First-principles data

Q: What does r2SCAN give for an O atom (bonded to 3 In; 3.49 Å from the defect) at an O vacancy (charge +2; the missing O was bonded to 3 In and 1 Zn; nearest metals In at 2.4 Å, In at 2.6 Å, Zn at 2.8 Å, In at 3.2 Å and Zn at 3.3 Å) in InGaZnO4 in a low-density amorphous state at 5.24 g/cm³ (remark: such values missed their lab check; a learned potential made the glass; includes a lasting rearrangement of the glass)?
A: The quadrupole coupling C_Q of ¹⁷O is 5.97 MHz and the field-gradient asymmetry η is 0.43.

Q: What does r2SCAN ΔSCF on r2SCAN+rVV10 geometries give for an N atom (in C16H36MgN4; bonded to 2 C and Mg; one of 2 alike) of reacted bis(N,N'-diisopropylacetamidinato)magnesium (turned into C16H36MgN4 (with H2 from the slab, on O)) on hydroxylated α-cristobalite SiO2(101) (single silanols, 4.9 OH/nm²) (coverage 0.61 × 10¹⁴ cm⁻²) (remark: not checked against measurements; other products may be lower)?
A: The core-level N 1s binding-energy shift (relative to N bonded to 2 C and Mg in gaseous Mg(iPr-amd)2) is 1.50 eV, the initial-state part of the N 1s shift (relative to N bonded to 2 C and Mg in gaseous Mg(iPr-amd)2) is 2.06 eV and the final-state (screening) part of the N 1s shift (relative to N bonded to 2 C and Mg in gaseous Mg(iPr-amd)2) is -0.56 eV.

Task: estimate the PBEsol + Landauer transport result for the Mo/O/Mo sandwich with bcc (110) leads and an O coverage of 10.7 atoms/nm² (listed in order from bottom to top, close-packed rows aligned in plane) (remark: the same calculation in r2SCAN missed its lab check on sharp joins of pure metals; an idealized interface).
Answer: specific resistance 2.36 fΩ m², mean electron reflection probability 73.8 % and Landauer conductance per area 0.3125 ×10¹⁵ S/m²

Task: estimate the rev-vdW-DF2 result for CN on Ru(10-15) (periodic surface cell of 1.35 square nanometres) (remark: the surface itself rearranges).
Answer: work function (11.8 per nm²) 8.28 eV, mean Bader charge per adsorbate (11.8 per nm²) -0.64 e, work function (14.8 per nm²) 8.33 eV, mean Bader charge per adsorbate (14.8 per nm²) -0.58 e, work function (15.5 per nm²) 8.63 eV and mean Bader charge per adsorbate (15.5 per nm²) -0.58 e

Task: estimate the transition-state theory on HSE06-D3(BJ)//r2SCAN+rVV10 result for the reaction O-[C3H9Si]* + HfCp2Me2 → O-Hf(C5H5)2Me* + [C3H9Si]Me (HfCp2Me2 = bis(cyclopentadienyl)dimethylhafnium) at a full inhibitor layer of (dimethylamino)trimethylsilane (bound by SiMe3(NMe2) + H* → SiC3H9* + C2H7N; 2.5 per nm²), less one molecule per cell, on amorphous HfO2 with 6.7 OH per 100 Å² of surface (A = 1.19 nm², P = 10 Pa) (remark: not checked against measurements; a higher saddle may lie on the way; an unconfirmed saddle; one patch of a glass that a learned potential made; with estimated vibrations).
Answer: log10 of the rate constant of the reaction from the adsorbed state in s⁻¹ (250 °C) -21.9

Q: What does r2SCAN give for the Frank partial of interstitial type in Si [Fd-3m] (Burgers vector 1/3⟨111⟩, line along ⟨110⟩, fault plane (111), core structure: 5/7 ring, with every atom fourfold, dipole array with cores 19 Å apart) (remark: not checked against measurements)?
A: The smallest bond angle (at the core) is 86 degrees, the largest bond angle (at the core) is 133 degrees, the lowest change in an atom's Voronoi volume from the bulk (at the core) is -11.9 % and the highest change in an atom's Voronoi volume from the bulk (at the core) is 10.2 %.